First-principles data

According to r²SCAN molecular dynamics, a recoiling O atom in HfO2 (monoclinic baddeleyite structure, axes a < b < c, β = 99°, bonded to 4 Hf, 192-atom cell at 0 K, kicked about 3° off the line of one of its bonds, towards that neighbour, 3° from pointing at a bonded neighbour, 53° from the c axis, on a line that passes 0.1 Å from the Hf atom 2.1 Å ahead) (remark: this method missed its lab check in oxides; the pseudopotentials are a few % off in the closest collision; from the kinematics of one head-on collision with a free atom) has a minimum hydrogen ion kinetic energy to reach the recoil threshold for any stable defect of 153 eV, a minimum helium ion kinetic energy to reach the recoil threshold for any stable defect of 53.4 eV, a minimum boron ion kinetic energy to reach the recoil threshold for any stable defect of 35.5 eV, a minimum fluorine ion kinetic energy to reach the recoil threshold for any stable defect of 34.5 eV, a minimum argon ion kinetic energy to reach the recoil threshold for any stable defect of 41.9 eV and a minimum arsenic ion kinetic energy to reach the recoil threshold for any stable defect of 59.0 eV. At the PBE0-D3(BJ) level, the gas-phase reaction Te(OiPr)2 → Te(OH)(OiPr) + propene (remark: not checked against measurements) shows a molar enthalpy of reaction, Δ_rH_m, at 298 K of 77.6 kJ mol⁻¹ and an entropy of reaction at 298 K and 1 bar of 191 J/(mol K). According to DFT-r2SCAN, O in an interstitial position (Oᵢ) in Ru₂Si (Pnma, orthorhombic) has a ΔV_rel, 192-site supercell of 9.3 Å³, a nearest defect atom–Si distance of 1.68 Å and a Bader net charge of the oxygen atom forming the defect of -1.34 e. At the DFT-r2SCAN level, an O atom (of a hydroxyl; neighbours Ga at 1.89 Å (which has 4 O), In at 2.30 Å (6 O), In at 2.46 Å (5 O); H at 0.980 Å; 0.98 Å from the defect) at interstitial H (charge -1; as a hydroxyl; nearest metals Ga at 2.4 Å, In at 2.6 Å, In at 2.7 Å, Ga at 2.8 Å and Ga at 2.9 Å) in non-crystalline In-Ga oxide of metal composition In:Ga = 1:1 (remark: not checked against measurements; a learned potential made the glass; the structure isn't a minimum in HSE06; metals trap two of the electrons, and in HSE06 such forms are almost never as stable as charge +1; includes a lasting rearrangement of the glass; without the cell's charged background, about 0.2 eV higher per unit of positive charge; with the core hole its sign may differ) shows an O 1s XPS binding energy shift (initial-state approximation) referenced to the mean of all O sites in the defect-free film of 1.60 eV and an initial-state O 1s core-level shift (CLS) from the same atom's binding energy in the pristine structure of 1.76 eV. At the ωB97M-V//r²SCAN+rVV10 level, AlCl₃ on amorphous SiO₂ with 4.1 Si-CH₃ groups/nm² (molecular adsorbate, areal density 0.69 nm⁻²) (remark: not checked against measurements; one small patch, and a learned potential made the glass) shows an adsorption energy using one-half the total energy of free Al₂Cl₆ as the zero of -0.69 eV. At the LAK on r²SCAN geometries level, R3m InGaZnO₄ with 2.78% of the O atoms replaced by F (1.4×10²¹ cm⁻³) (crystal with Ga and Zn in separate layers, periodic array of neutral dopants, site beside 1 Ga and 3 Zn, at the undoped r2SCAN lattice, site symmetry m, no spin-orbit coupling) (remark: not checked against measurements; another form is close in energy, and other methods may prefer it) shows a free-electron-to-donor ratio n/ND of 1. At the DFT-HSE06 level, Al replacing Hf (Al(Hf)) in ordered Hf₀.₅Zr₀.₅O₂ (Pc, monoclinic) (chemically ordered alloy, most stable configuration at every charge state) (remark: not checked against measurements) shows a relaxation volume in charge state -1 with the Fermi level at the valence band maximum of -2.2 Å³, a relaxation volume ΔV_rel of the -1 charge state, Fermi energy at the conduction band edge of -4.0 Å³, a slope of defect formation energy vs. (001) biaxial tensile strain, charge state -1, Fermi level at VBM of 44 meV/% and a linear coefficient of E_f(ε) for uniaxial stress in the [100] direction, ε > 0 in tension, charge state -1, εF at the VBM of -1 meV/%. According to r²SCAN-D4//ωB97X-D3(BJ), the gas-phase dissociative electron attachment e⁻ + GeH3(SH) → GeH3 + SH⁻ (remark: not checked against measurements) has a thermodynamic threshold energy at 0 K of 0.99 eV. According to r²SCAN-D4/SMD//B3LYP-D4, the aqueous cleavage of the As-O bond of As(OH)2-OAs(OH)2 (a cluster model of the native oxide of a III-V compound of As) by H2O2 (keeping its O-O bond) (microsolvated by 3 additional H2O, c(etchant) = 1 mol/L, direct path without an adduct) (remark: this method missed its lab check) has a G(reactant complex) − G(separated reactants) at 25 °C of 6.0 kJ mol⁻¹, a Gibbs energy of the transition state relative to the separated reactants (As-O forms, As-O breaks and H transfer, 25 °C) of 62.7 kJ/mol and a free energy of the product complex with respect to the isolated reactants at 25 °C of 12.9 kJ mol⁻¹. According to r²SCAN molecular dynamics, the recoil ejection of N from the surface of clean AlN(101̄0) surface (PKA: outermost N with 3 N–Al bonds to the surface, E_PKA = 11.28 eV, direction: outward normal, cell: 0.93 nm², temperature: 0 K, one trajectory) has a m(N) within the atomic spheres at t = 4.4 fs of 0.00 Bohr magnetons, a m(N) within the atomic spheres at t = 9.35 fs of 0.00 Bohr magnetons, a m(N) within the atomic spheres at t = 14.42 fs of 0.00 Bohr magnetons, a m(N) within the atomic spheres at t = 21.83 fs of 1.37 Bohr magnetons, a m(N) within the atomic spheres at t = 30.13 fs of 1.54 Bohr magnetons and a m(N) within the atomic spheres at t = 39.3 fs of 1.67 Bohr magnetons. According to r²SCAN+rVV10, the reaction Si-O + H2O → Si-OH + H-O of one molecule with one Si-O bond in organosilicate glass (SiCOH) with CH3/Si = 1/3 (Si₃₀C₁₀O₅₅H₃₀ model) (for one 1.6 Å bond taken as typical, leaving O linking 2 Si at 164°, attacked Si 4-fold coordinated by O, before uptake of the gas molecule) (remark: the glass is a bond-switching model) has a net Bader charge of the silicon atom under attack of 3.28 e and a Bader charge on the leaving O atom of -1.64 e. According to ωB97M-V/C-PCM//B3LYP-D4, aqueous Ge-Si scission with HF₂⁻ as the etching species (Ge(GeH₃)₂(OH)-SiH₃ cluster for SiGe) (microsolvated by 3 additional H2O, c(etchant) = 1 mol/L, direct path without an adduct) (remark: this method missed its lab check) has a G(reactant complex) − G(separated reactants) at 25 °C of 25.7 kJ mol⁻¹, a ΔG(TS1) vs. separated reactants (Ge-F forms, Ge-Si breaks, 25 °C) of 144.7 kJ mol⁻¹, a relative free energy of the post-cleavage intermediate carrying a new group on its center (25 °C, sum of isolated reactants set to zero) of 139.2 kJ mol⁻¹, a ΔG‡(TS2, H transfer) measured from the separated reactants at 25 °C of 146.6 kJ mol⁻¹ and a free energy of the product complex with respect to the isolated reactants at 25 °C of 15.2 kJ mol⁻¹. According to r²SCAN+rVV10, an Al atom (in CH3Al; bonded to C, and to 4 Mo of the surface) of the adsorbed product of the step AlMe2* → AlMe* + Me* (earlier: AlMe3 monomer dissociates at its bond to Me) on bare Mo(110) surface (adsorbed at a surface density of 0.89 × 10¹⁴ per cm²) (remark: the product may have lower forms) has a d(Al–C) of 1.96 Å, a shortest adsorbate–surface Al–Mo distance of 2.57 Å, a longest adsorbate–surface Al–Mo bond of 3.08 Å and a height above the topmost non-hydrogen atom of the adsorbate-free surface of 2.1 Å. According to r²SCAN+rVV10, the antipolar Pbca phase of ZrO₂ with Sr substituted on 3.12% of the cation sites and 1.56% of the O sites vacant for charge compensation (film constrained in plane to the (001) net of the polar phase, biaxially strained by +2%, own lowest-energy orientation, alloy modeled by one Zr₃₁SrO₆₃ SQS) (remark: not checked against measurements) has a calculated band gap (counting any defect levels) of 4.22 eV. At the PBEsol + transition-state theory with r²SCAN vibrations level, Pt₂Si (I4/mmm, tetragonal) (off-stoichiometric, +0.2 at.% Si) (remark: the same calculation in r2SCAN missed its lab check on diffusion in compounds; a lower path may exist) shows a diffusion activation energy Q of Pt in the c direction at 300 °C (net atomic transport, not tracer) of 1.17 eV, a log10 of the mass-transport (non-tracer) diffusion coefficient of Pt along the c axis in cm²/s at 100 °C of -21.3, a log10 of the mass-transport (non-tracer) diffusion coefficient of Pt along the c axis in cm²/s at 300 °C of -15.8 and a log10 of the mass-transport (non-tracer) diffusion coefficient of Pt along the c axis in cm²/s at 400 °C of -14.3. According to rev-vdW-DF2, O at a subsurface interstitial site of Si-terminated C54-TiSi₂(111) (axes a < b < c, 1.5 O atoms/nm², most stable site 2.15 to 4.3 Å deep) (remark: this method missed its lab check on pure metals; the clean surface is partly reconstructed) has an absorption energy (μ_O = E(H₂O) − E(H₂), gas-phase references, exothermic negative) of 0.65 eV and an energy with respect to surface-adsorbed O of 1.81 eV. At the HSE06 on r²SCAN+rVV10 geometries level, cation-anion co-doped m-ZrO₂ (P21/c), Al on 3.12% of cation sites, F on 1.56% of anion sites (σ = 0, single SQS configuration, Zr₃₁AlO₆₃F) (remark: not checked against measurements) shows a ΔE vs. Pca2_1 of -61.3 meV per formula unit. According to r²SCAN-D4//ωB97X-D3(BJ), the gas-phase dissociative ionization e⁻ + GeMe2Et → GeMeEt⁺ + CH3 + 2 e⁻ (remark: not checked against measurements) has a thermodynamic threshold energy at 0 K of 9.62 eV. According to PBE0-D3(BJ) on r²SCAN+rVV10 geometries, the reaction Si-O + H2 → Si-H + H-O of one molecule with one Si-O bond in Si₂₂C₂₂O₃₃H₆₆ supercell representing low-k OSG (SiCOH) with one terminal methyl per Si (for one representative 1.63 Å Si–O bond, attacked Si coordinated by 3 O and 1 C, leaving O by 2 Si, Si–O–Si angle 133°) (remark: not checked against measurements; the glass is a bond-switching model) has a relative energy ΔE of the reactant complex (free gas + empty glass = 0) of 0.12 eV. At the HSE06 on r²SCAN geometries level, an O atom (bonded to 3 Ga; 2.49 Å from the defect) at an O vacancy holding one H (charge +1; as H on metal; the missing O was bonded to 3 Ga; nearest metals Ga at 1.8 Å, Ga at 1.8 Å, Ga at 2.6 Å, Ga at 3.1 Å and Ga at 3.4 Å) in non-crystalline Ga₂O₃ (remark: such values missed their lab check; a learned potential made the glass) shows a C_Q (e²qQ/h) of ¹⁷O of 5.85 MHz. At the DFT-r2SCAN level, an O atom (bonded to 1 In and 3 Zn; 2.94 Å from the defect) at interstitial H (charge -1; as a hydroxyl; nearest metals Zn at 2.3 Å, Zn at 2.5 Å, Zn at 2.7 Å, In at 2.7 Å and In at 2.8 Å) in amorphous In-Ga-Zn oxide (In:Ga:Zn = 4:2:3) (remark: not checked against measurements; a learned potential made the glass; it may ionize in a larger cell; metals trap two of the electrons, and in HSE06 such forms are almost never as stable as charge +1; without the cell's charged background, about 0.2 eV higher per unit of positive charge; with the core hole its sign may differ) shows an O 1s XPS binding energy shift (initial-state approximation) referenced to the mean of all O sites in the defect-free film of 0.32 eV and an initial-state O 1s core-level shift (CLS) from the same atom's binding energy in the pristine structure of 0.09 eV. According to ωB97X-D3(BJ), gaseous Ni(OMe)2 (name: dimethoxonickel) has a zero-point energy EZP of 2.256 eV. According to PBEsol on r²SCAN geometries, dissolved Ag in TaN (P-6m2) (rich limits set by the pure elements or spontaneous vacancies, ignoring other compounds) (remark: the same calculation in r2SCAN missed its lab check) has an equilibrium activation energy for diffusion by the Ta vacancy mechanism, relative to its most stable site (Ta-rich limit) of 6.20 eV and an equilibrium activation energy Q for diffusion via Ta vacancies in the N-rich limit, measured from its lowest-energy site of 3.53 eV. At the ωB97M-V//PBE0-D3(BJ) level, the gas-phase reaction WF4 + H2 → WHF3 + HF (remark: not checked against measurements; spin-contaminated; the products need a change of spin; oxidative addition wasn't searched) shows a one-step barrier height in enthalpy at 298 K with respect to the free reactants of 133.5 kJ mol⁻¹, a one-step Gibbs free energy barrier at 298 K and 1 bar relative to the separated reactants of 166 kJ mol⁻¹, a one-step Gibbs free energy barrier at 500 K and 1 bar relative to the separated reactants of 189 kJ mol⁻¹ and a one-step Gibbs free energy barrier at 700 K and 1 bar relative to the separated reactants of 213 kJ mol⁻¹.